First-principles data

1. LiScTe4 in P21/c, +2.25% shear strain between [010] and [001]: DFT-LDA total energy per atom referenced to zero strain 0.643 meV per atom, shearing stress 0.360 GPa
2. trigonal ordered GaTe0.5Se0.5 in #156, (0001) in-plane biaxial strain of +2.4%: MACE-MPA-0+D3(BJ) (machine-learned potential) total energy per atom referenced to zero strain 8.076 meV per atom, mean in-plane stress σ∥ (positive = tensile) 1.963 GPa
3. orthorhombic strontium hafnium titanium oxide (Sr2HfTiO6) in #38, under +1.5% shear between [001] and [100]: MACE-MPA-0 (machine-learned potential) total energy per atom referenced to zero strain 0.732 meV per atom, shearing stress 1.167 GPa
4. Cd5Hg2SeTe6 in Imm2, +1% biaxial strain in the (001) plane: r²SCAN total energy per atom referenced to zero strain 0.834 meV per atom, mean in-plane stress σ∥ (positive = tensile) 0.383 GPa
5. monoclinic Bi1 In2 Sb1 in #11, (001) in-plane biaxial strain of +2.4%: GGA-PBEsol (remark: doubtful) total energy per atom referenced to zero strain 5.225 meV per atom
6. monoclinic Bi1 Na6 O8 Sb1 in #3, (100) in-plane biaxial strain of -4.5%: SevenNet-0 (machine-learned potential) total energy per atom referenced to zero strain 23.10 meV per atom, mean in-plane stress σ∥ (positive = tensile) -6.713 GPa
7. neighborite (sodium magnesium fluoride), (001) in-plane biaxial strain of +1.5%: PET-OMat-S+D3(BJ) (machine-learned potential) total energy per atom referenced to zero strain 2.332 meV per atom, mean in-plane stress σ∥ (positive = tensile) 2.121 GPa
8. θ-Al2Cu in I4/mcm, +1% biaxial strain in the (001) plane: GGA-PBEsol total energy per atom referenced to zero strain 1.805 meV per atom, mean in-plane stress σ∥ (positive = tensile) 1.975 GPa
9. rhombohedral Sb2 Se2 Te1 in #166, (0001) in-plane biaxial strain of +2%: DFT-LDA total energy per atom referenced to zero strain 5.355 meV per atom, mean in-plane stress σ∥ (positive = tensile) 1.642 GPa
10. AgAuS in Fddd, +2.4% biaxial strain in the (001) plane: GGA-PBEsol total energy per atom referenced to zero strain 2.594 meV per atom, mean in-plane stress σ∥ (positive = tensile) 1.008 GPa
11. rhombohedral Cl3 Cs2 Ge1 I3 in #160, uniaxial strain ε = +1.5% along [0001]: GGA-PBEsol total energy per atom referenced to zero strain 0.168 meV per atom, tension-positive uniaxial stress 0.231 GPa
12. rhombohedral CdCl2 (cadmium(II) chloride) in #166, uniaxial strain ε = +2% along [11-20]: PET-OMat-S+D3(BJ) (machine-learned potential) total energy per atom referenced to zero strain 1.296 meV per atom, tension-positive uniaxial stress 0.804 GPa
13. Cu2S in P43212, -1% uniaxial strain along [110]: GGA-PBEsol total energy per atom referenced to zero strain 0.352 meV per atom, tension-positive uniaxial stress -0.789 GPa
14. monoclinic Ge1 O7 Si1 Y2 in #8, (001) in-plane biaxial strain of +1%: MACE-MPA-0 (machine-learned potential) total energy per atom referenced to zero strain 1.442 meV per atom, mean in-plane stress σ∥ (positive = tensile) 1.678 GPa
15. orthorhombic silver lithium sulfide (AgLiS) in #63, (010) in-plane biaxial strain of -2%: PET-OMAD-S (machine-learned potential) total energy per atom referenced to zero strain 1.943 meV per atom, mean in-plane stress σ∥ (positive = tensile) -0.919 GPa
16. rhombohedral Al1 As1 Ga1 Sb1 in #160, +1.6% biaxial (0001) strain at constant perpendicular cell length: GGA-PBE total energy per atom referenced to zero strain 5.636 meV per atom, mean in-plane stress σ∥ (positive = tensile) 2.038 GPa